Computed values

WC run on Fe3 Pt2 (space group No. 139) finished: net magnetic moment μ = 1.93 Bohr magnetons per atom
mBEEF run on Co3 Ru2 (space group No. 12), (100)-oriented surface, d_slab = 3.6 Å finished: net magnetic moment μ = 1.78 Bohr magnetons per atom
DFT-HSE06 run on orthorhombic perovskite SmRhO3 finished: net magnetic moment μ = 1.00 Bohr magnetons per atom
DFT-r2SCAN run on Fe4Pd4Ni (space group I4/mmm), (100) surface, 8.0 Å film finished: net magnetic moment μ = 1.60 Bohr magnetons per atom
HSE06+D3(BJ) run on TiBr2I (space group Cmcm) (remark: doubtful: the cell's symmetry or starting geometry may have kept it from a lower structure) finished: net magnetic moment μ = 0.06 Bohr magnetons per atom
DFT-PBEsol run on Fe3 La2 (space group No. 164), (10-10)-oriented surface, d_slab = 7.0 Å finished: net magnetic moment μ = 0.74 Bohr magnetons per atom
DFT-r2SCAN run on As2 Ba1 Fe1 Rh1 (space group No. 119), (100)-oriented surface, d_slab = 4.0 Å finished: net magnetic moment μ = 0.55 Bohr magnetons per atom
DFT-r2SCAN run on AgNiO2 (silver nickelate), film, in (100) orientation,, ~10 Å thick, indexed on the ordered crystal's axes, outermost O replaced by S finished: net magnetic moment μ = 0.25 Bohr magnetons per atom
BEEF-vdW run on Ru3CoNi2 (space group Cm), (010) surface, 5.2 Å film finished: net magnetic moment μ = 0.41 Bohr magnetons per atom
DFT-r2SCAN run on Cu1 Ge1 U1 (space group No. 187) finished: net magnetic moment μ = 0.99 Bohr magnetons per atom
DFT (LDA) run on Ag4 Co1 Sc5 (space group No. 123) finished: net magnetic moment μ = 0.00 Bohr magnetons per atom
DFT-PBEsol run on Ba2 Co1 N2 (space group No. 12) finished: net magnetic moment μ = 0.21 Bohr magnetons per atom
PBEsol+SOC run on KGdTe4 (space group P4/nbm), (100) surface, 6.7 Å film finished: net magnetic moment μ = 1.16 Bohr magnetons per atom
LDA (VWN) run on C2 Co4 Fe1 Ru1 Sc2 (space group No. 139) finished: net magnetic moment μ = 0.14 Bohr magnetons per atom
HISS run on Ni4 Zn1, film, in (110) orientation,, roughly 12 Å in thickness, a {210} face of the cubic parent, outermost nickel substituted with copper finished: net magnetic moment μ = 0.60 Bohr magnetons per atom
DFT-HSE06 run on Cs1 Se2 V1 (space group No. 15) finished: net magnetic moment μ = 0.50 Bohr magnetons per atom